DFT-PBEsol predicts that Br1 Cl5 Cs2 Zr1 (Cm) has a mean clamped-ion dielectric constant of 3.260 and a directionally averaged long-wavelength refractive index of 1.806.

rVV10 gives Sn7GeAs8Se8 (P2) (at 3 GPa) a lowest optical phonon frequency at Γ (imaginary shown as negative) of 23.76 cm-1.